Simulation summary

## Mg₂ZrO₄ (I4₁/amd), Ga_Mg defect, site fraction 1/8
DFT-LDA results
remark: doubtful: it includes the strain energy of another functional's geometry
ΔE_sub: 4.37 eV